First-principles data

Compound; Space group; Theory; Lowest optical phonon frequency at Γ (imaginary shown as negative) [cm⁻¹]
intermetallic Pt2Ni8Ga; #12; MACE-MPA-0 (machine-learned potential); 95.36
LaSbO4; I41/a; MACE-MPA-0 (machine-learned potential); 67.66
intermetallic RhPt5; #65; PET-MAD-S 1.6 (machine-learned potential); 95.99
GaSn2Sb (gallium tin antimonide); #122; MACE-MPA-0 (machine-learned potential); 41.34
intermetallic CuZn3Ga; #63; PBEsol; 51.91
AlGaNP; #156; PET-OMat-S (machine-learned potential); 107.5
Ag3Ca3AsSb2; #189; PBEsol; 61.83
Hf3Se (hafnium selenide); #63; PBEsol; 70.42
Sn2Zr3Se8 (tin zirconium selenide); #12; PBEsol; 39.98
intermetallic CaAuAgIn; #216; SG4; 63.89
intermetallic WPt2Cu; #123; PET-MAD-S 1.6 (machine-learned potential); 96.37
intermetallic V2MoPd; #123; PET-OMAD-S (machine-learned potential); 133.4
CaAl2Te4; I422; PET-MAD-S 1.6 (machine-learned potential); 49.26
intermetallic NiAu5In4; #12; MACE-MPA-0 (machine-learned potential); 31.44
CaCuBi; Pnma; SevenNet-0 (machine-learned potential); 35.67
Ti4CO5; #12; MACE-MPA-0 (machine-learned potential); 129.3